Calculated properties

With r2SCAN+rVV10, we obtain for YO(NO3) (Pcca) a me* along c of 8.8 m₀ and a me* along a of 9.8 m₀.

Calculations on mercury(II) arsenate (P21/c, #14) with r2SCAN meta-GGA yield an electron effective mass at 5° from the normal to the ab plane of 0.33 m₀, a me* along b of 0.36 m₀ and an electron effective mass along a direction 5° from [100] of 0.51 m₀.

With r2SCAN+rVV10, we obtain for C18H26MgN8O10S2 (P-1, #2) a me* at 15° from the (010) plane normal of 2.6 m₀ and an electron effective mass along a direction 15° from [100] of 5.3 m₀.

Calculations on Ba2As2O5 (P21/c) with r2SCAN meta-GGA yield an electron effective mass at 6° from the normal to the ab plane of 0.65 m₀, an electron effective mass along a direction 6° from [100] of 1.1 m₀ and a me* along b of 3.1 m₀.

Calculations on lithium peroxide (Cmce, #64) with r2SCAN meta-GGA yield a me* along c of 0.98 m₀, a me* along b of 2.0 m₀ and a me* along a of 3.1 m₀.

Calculations on Nb2CaN4 (Cmcm, #63) with r2SCAN meta-GGA yield a me* along a of 0.39 m₀, a me* along c of 0.84 m₀ and a me* along b of 0.90 m₀.

With r2SCAN+U+rVV10, we obtain for Cs3Cr2I9 (P63/mmc) an electron eff. mass (ab plane) of 2.3 m₀ and a me* along c of 1.7 m₀.

Calculations on C4H3BrN2O (P21/c) with r2SCAN+rVV10 yield an electron effective mass along a direction 12° from [100] of 1.9 m₀, an electron effective mass at 12° from the normal to the ab plane of 11 m₀ and a me* along b of 15 m₀.

Calculations on SnAgLiBr4 (Imma, #74) with r2SCAN+rVV10 yield a me* along b of 0.33 m₀, a me* along a of 0.79 m₀ and a me* along c of 0.86 m₀.

With r2SCAN+rVV10, we obtain for MoW3S8 (P-6m2, #187) an electron eff. mass (ab plane) of 0.48 m₀ and a me* along c of 29 m₀.

Calculations on C17H15NO3 (P-1, #2) with r2SCAN+rVV10 yield a me* at 19° from [110] of 2.9 m₀ and an electron effective mass along a direction 10° from [100] of 3.5 m₀.

Calculations on C6H8FNO2 (P41, #76) with r2SCAN+rVV10 yield an electron eff. mass (ab plane) of 4.1 m₀ and a me* along c of 3.2 m₀.